SrFeO2Cl (C2/m), (100) surface, 9.5 Å film | CHGNet 0.3.0 (machine-learned potential) (remark: not the ground state) | surface energy σ 0.56 J/m²
rhombohedral Mn₂ZnC(112̄0) surface (R3̄m, #166), film thickness 8.4 Å | GGA-PBEsol | work function 4.10 eV
Sr2Ni2As2N (C2/m) | HISS | N(E) within ~0.4 eV of EF 0.383 states/eV per atom
tetragonal Ta₂WAl (P4/mmm, #123), neutral point defect Ta_{W}, relative to the pure elements, supercell of 32 atoms | OFR2 (remark: doubtful: it includes the strain energy of another functional's geometry) | defect formation energy -0.06 eV
orthorhombic In₂Ga₃Al₂Sb₇ (Imm2, #44), neutral point defect V_{Ga} (site 3 of 3), relative to the pure elements, supercell of 28 atoms | r²SCAN | defect formation energy 2.69 eV
monoclinic Zr₃Ti₄NiSi₈ (Pm, #6), neutral point defect V_{Ti} (7-fold site), relative to the pure elements, supercell of 32 atoms | r²SCAN | defect formation energy 3.44 eV
SrCO3 (Ama2), Ge substituting for C, 1 in 6 | r²SCAN | computed largest energy gap near the Fermi level 4.503 eV | computed energy gap between occupied and unoccupied states 4.503 eV
tetragonal Hf₂PdH₂(101) surface (I4/mmm, #139), film thickness 9.2 Å | r²SCAN | surface energy σ 1.98 J/m²
SnS2 (I41/amd), Fe substituting for Sn, 1 in 8 | DD-r²SCANH | computed energy gap between occupied and unoccupied states 1.593 eV | net μ_spin per cell 2 μ_B | highest spin magnetic moment among all atomic sites 2.327 μ_B
hexagonal Sc₃RhPd₂Ga₃ (P6̄2m, #189), neutral point defect Rh_{Sc}, periodic cell with 27 atoms | r²SCAN | N(E) within ~0.4 eV of EF 0.537 states/eV per atom
tetragonal Li₂CuSn₂(001) surface (I4₁/amd, #141), film thickness 9.6 Å | SG4 | N(E) within ~0.2 eV of EF 0.521 states/eV per atom
GeSiC3 (Cm), neutral C vacancy (next to 3 C), 50-atom cell, from the pure elements | HSE (remark: doubtful: it includes the strain energy of another functional's geometry) | defect formation energy 2.33 eV
orthorhombic MoP₂ (Cmc2₁, #36), point defect Al_{Mo}, substitution level 1/12 | r²SCAN | N(E) within ~0.4 eV of EF 0.207 states/eV per atom
monoclinic Rb₂I₂Cl₁₁F (Cm, #8), large pair separation | GGA-PBEsol | length of lattice vector a 25.86 Å | unit cell dimension b 7.621 Å | lattice parameter c 13.66 Å | shortest F–F distance 6.295 Å
trigonal Zr₅Te₆ (P3̄m1, #164), point defect Hf_{Zr} (site 4 of 4), substitution level 1/15 | rev-vdW-DF2 (remark: doubtful: it includes the strain energy of another functional's geometry) | substitution energy 0.43 eV
tetragonal AuGeAs₂ (I4̄2d, #122), neutral point defect V_{As}, periodic cell with 32 atoms | HISS | N(E) within ~0.4 eV of EF 0.345 states/eV per atom